Crystal & Symmetry & Theory & Remark & Result \\
\hline
La2Cu2Ga & Immm, no. 71 & DFT-r2SCAN & - & real part ε1 of the complex permittivity for 633 nm light -7.4; Im(ε) at 633 nm 22 \\
Tl5Te3 & I4/mcm, no. 140 & r2SCAN+rVV10 & - & PDOS(EF) of thallium 6s orbitals per eV per atom of Tl 0.12; PDOS(EF) of thallium 6p orbitals per eV per atom of Tl 0.067; PDOS(EF) of tellurium 5s orbitals per eV per atom of Te 0.011; PDOS(EF) of tellurium 5p orbitals per eV per atom of Te 0.48 \\
AgAu7Ga2Sb2 & I4/mmm & DFT-r2SCAN & - & electron occupation of the 4p subshell per gallium atom 2.0; occupied Ga 4p band centre relative to EF -3.45 eV; electron occupation of the 5s subshell per antimony atom 1.9; occupied Sb 5s band centre relative to EF -9.20 eV; electron occupation of the 5p subshell per antimony atom 3.3; occupied Sb 5p band centre relative to EF -3.37 eV \\
LaYAg & Cmcm & DFT-r2SCAN & - & mean Bader atomic volume of lanthanum 27.6 Å³; mean Bader atomic volume of yttrium 26.9 Å³; mean Bader atomic volume of silver 34.0 Å³ \\
vanadium arsenide & Cmcm, no. 63 & DFT-r2SCAN & - & size of the As NMR quadrupolar coupling CQ 10.1 MHz; position of the highest-frequency peak in the arsenic NQR spectrum 5.05 MHz \\
Sr3PtBi3 & C2/m, no. 12 & r2SCAN+rVV10 & - & PDOS(EF) of strontium 4d orbitals per eV per atom of Sr 0.29; PDOS(EF) of platinum 5d orbitals per eV per atom of Pt 0.24; PDOS(EF) of bismuth 6s orbitals per eV per atom of Bi 0.034; PDOS(EF) of bismuth 6p orbitals per eV per atom of Bi 0.49 \\
RbLiPaBr6 & P-31c, no. 163 & r2SCAN+rVV10 & - & electron DOS effective mass 20 m_e; CB effective density of states at 300 K 2.2e+21 cm⁻³; CB1–CB2 separation within the CBM spin channel 0.00 eV; energy of the opposite-spin conduction band minimum above the CBM 0.41 eV; m*_DOS,h 24 m_e; effective density of states for holes at T = 300 K 2.9e+21 cm⁻³ \\
lithium strontium phosphate & P6_1, no. 169 & DFT-r2SCAN & - & size of the Sr NMR quadrupolar coupling CQ 40.1 MHz; position of the highest-frequency peak in the strontium NQR spectrum 6.19 MHz; phosphorus electric field gradient (Vzz) -0.58 ×10²¹ V/m²; phosphorus electric field gradient (EFG) asymmetry parameter 0.84 \\
BaCuBiP & P4/nmm, no. 129 & r2SCAN+rVV10 & - & calculated Eg 0.00 eV \\
Sr3Cu2In3 & C2/m, no. 12 & DFT-r2SCAN & - & color coordinate L* 82; CIELAB a* -2; CIELAB b* 5; chroma C* 6 \\
SmAuPb & P6_3/mmc, no. 194 & DFT-HSE06 & 4f levels left out & calculated Eg 0.00 eV \\
PmYCl3 & C2/m, no. 12 & r2SCAN+rVV10 shifted to the HSE06 gap & - & real part of the refractive index for E ∥ b at 589 nm 2.34; refractive index n at 21° from [100] (λ = 589 nm) 1.73; principal refractive index at 589 nm (axis inclined 48° to c) 2.67 \\